Calculated properties

Task: estimate the DFT-r2SCAN result for orthorhombic Co<sub>5</sub>RhGa<sub>6</sub> [Cmmm].
Answer: plasma frequency 4.25 eV, Fermi velocity v<sub>F</sub> (rms) 5.43 ×10⁵ m/s, ρ·λ 15.8 ×10⁻¹⁶ Ω m², minimum unscreened plasma frequency 3.28 eV, Drude plasma energy (maximum over directions) 4.84 eV and ρλ along the most favorable axis 11.7 ×10⁻¹⁶ Ω m²

Q: What does DFT-r2SCAN give for tetragonal TiNbGe [P4/nmm]?
A: The V/N is 16.4 Å³ per atom.

Task: estimate the r²SCAN+U+rVV10 result for rhombohedral Rb<sub>2</sub>KCrI<sub>6</sub> [R-3].
Answer: calculated minimum direct band gap 1.54 eV and calculated E<sub>g</sub> (with SOC) 1.19 eV

Q: What does DFT-r2SCAN give for tetragonal FeCoPt<sub>2</sub> [P4/mmm]?
A: The Fermi-level DOS including spin-orbit effects is 0.42 per eV per atom and the spin-orbit-corrected cohesive energy E<sub>coh</sub> is 5.16 eV atom⁻¹.

Task: estimate the DFT-r2SCAN result for SrCaZnAl [Amm2].
Answer: d<sub>NN</sub>(Zn–Al) 2.51 Å, d<sub>NN</sub>(Ca–Al) 3.17 Å and d<sub>NN</sub>(Sr–Zn) 3.22 Å

Q: What does DFT-HSE06 give for monoclinic Ca<sub>2</sub>ZrWO<sub>6</sub> [P2<sub>1</sub>/c]?
A: The maximum absolute site-projected moment within W spheres is 0.88 μB.

Q: What does r²SCAN+rVV10 give for triclinic C<sub>18</sub>H<sub>12</sub>Br<sub>2</sub>F<sub>4</sub>N<sub>2</sub> [P-1]?
A: The n-type DOS effective mass is 4.7 m_0, the N<sub>C</sub> (300 K) is 2.5e+20 per cm³, the E<sub>CB2</sub> − E<sub>CB1</sub> is 0.46 eV, the m<sub>h</sub>* is 2.9 m_0, the hole density-of-states effective mass is 5.4 m_0 and the effective density of states in the valence band at 300 K is 3.2e+20 per cm³.

Q: What does r²SCAN+U give for tetragonal BaSrMnO<sub>4</sub> [I4mm]?
A: The G-modulus is 67.1 GPa, the modulus of elasticity is 169 GPa, the transverse contraction ratio is 0.26, the theoretical density is 5.92 g/cm³, the bulk modulus B is 117 GPa and the universal elastic anisotropy (A<sub>U</sub>) is 0.35.

Task: estimate the r²SCAN+rVV10 result for Tl2CdI2Cl2 [I4/mmm].
Answer: V/N 33.0 Å³ per atom

Task: estimate the r²SCAN+U result for monoclinic SrMo<sub>2</sub>O<sub>2</sub>(P<sub>2</sub>O<sub>7</sub>)<sub>2</sub> [P2<sub>1</sub>/c].
Answer: G-modulus 36.7 GPa, modulus of elasticity 95.3 GPa, transverse contraction ratio 0.30, theoretical density 3.72 g/cm³, bulk modulus B 75.6 GPa and universal elastic anisotropy (A<sub>U</sub>) 0.95

Q: What does DFT-r2SCAN give for monoclinic MnPtCu<sub>4</sub> [C2/m]?
A: The Fermi-level density of states is 0.34 per eV per atom.

Q: What does r²SCAN+rVV10 give for monoclinic CuOsBr<sub>6</sub> [C2/m]?
A: The Cu spin moment magnitude (with SOC) is 0.47 μB and the Os spin moment magnitude (with SOC) is 1.05 μB.

Q: What does DFT-r2SCAN give for monoclinic RuOF<sub>2</sub> [P2<sub>1</sub>/c]?
A: The energy offset ΔE to the next same-spin valence band is 0.00 eV.

Q: What does DFT-r2SCAN give for cubic indium germanate?
A: The n-type DOS effective mass is 0.23 m_0, the N<sub>C</sub> (300 K) is 2.7e+18 per cm³, the E<sub>CB2</sub> − E<sub>CB1</sub> is 3.25 eV, the m<sub>h</sub>* is 4.0 m_0, the hole density-of-states effective mass is 14 m_0 and the effective density of states in the valence band at 300 K is 1.3e+21 per cm³.

Q: What does r²SCAN+rVV10 give for rhombohedral SrScBi<sub>2</sub> [R-3m]?
A: The Sc NQCC (absolute value) is 1.06 MHz, the highest nuclear quadrupole resonance frequency of scandium is 0.228 MHz, the Bi-site V<sub>zz</sub> is 1.16 ×10²¹ V/m², the electric field gradient asymmetry η at the bismuth nucleus is 0.00, the Bi NQCC (absolute value) is 11.8 MHz and the highest nuclear quadrupole resonance frequency of bismuth is 1.97 MHz.

Q: What does r²SCAN+rVV10 shifted to the HSE06 gap give for monoclinic C<sub>4</sub>H<sub>8</sub>AgNO<sub>3</sub>S<sub>2</sub> [P2<sub>1</sub>/c]?
A: The refractive index n (λ → ∞) is 1.80, the ε<sub>∞</sub> is 3.23, the index of refraction at 589 nm is 1.84, the zero-frequency electronic birefringence Δn(0) is 0.106, the Δn(589 nm) is 0.127 and the Abbe number V<sub>d</sub> is 28.

Q: What does r²SCAN+rVV10 give for SrCuBi2 [I4/mmm]?
A: The Fermi-level density of states is 0.46 per eV per atom.

Task: estimate the DFT-r2SCAN result for orthorhombic ScHfNi [Pnma].
Answer: elastic tensor component C<sub>11</sub> 139 GPa, elastic tensor component C<sub>12</sub> 74.6 GPa, elastic tensor component C<sub>13</sub> 92.4 GPa, elastic tensor component C<sub>22</sub> 175 GPa, elastic tensor component C<sub>23</sub> 80.5 GPa and elastic tensor component C<sub>33</sub> 174 GPa

Task: estimate the DFT-r2SCAN result for Al2O3 [C2/c].
Answer: per-atom electron population of the occupied Al(3p) states 0.7, centroid of the occupied Al 3p PDOS (E<sub>VBM</sub> = 0) -3.99 eV, per-atom electron population of the occupied O(2p) states 5.2 and centroid of the occupied O 2p PDOS (E<sub>VBM</sub> = 0) -2.90 eV

Task: estimate the r²SCAN+U result for monoclinic AgCuScF<sub>6</sub> [C2/c].
Answer: hull distance 56 meV per atom and theoretical density 4.25 g/cm³

Q: What does DFT-r2SCAN give for La2MgPd4Al3 [P-4m2]?
A: The per-atom electron population of the occupied La(5d) states is 2.1, the occupied La 5d band centre relative to E<sub>F</sub> is -2.28 eV, the per-atom electron population of the occupied La(4f) states is 0.1, the occupied La 4f band centre relative to E<sub>F</sub> is -1.94 eV, the per-atom electron population of the occupied Pd(4d) states is 9.4 and the occupied Pd 4d band centre relative to E<sub>F</sub> is -3.57 eV.

Q: What does DFT-r2SCAN give for tetragonal PtAgAu<sub>6</sub> [P4/mmm]?
A: The (ρλ)_max (worst transport axis) is 15.8 ×10⁻¹⁶ Ω m².

Task: estimate the DFT-r2SCAN result for monoclinic CoRh<sub>2</sub>Se<sub>4</sub> [C2/m].
Answer: bulk-to-shear modulus ratio 2.02, longitudinal sound velocity 4.35 km/s, shear sound velocity 2.38 km/s, mean sound speed 2.65 km/s, Debye temperature θ<sub>D</sub> 298 K and κ<sub>L</sub>,min 0.72 W m⁻¹ K⁻¹

Q: What does DFT-r2SCAN give for orthorhombic RbTaB<sub>2</sub>O<sub>6</sub> [Pmn2<sub>1</sub>]?
A: The average QTAIM charge of Rb is 0.91 e, the average QTAIM charge of Ta is 3.10 e, the average QTAIM charge of B is 2.43 e and the average QTAIM charge of O is -1.48 e.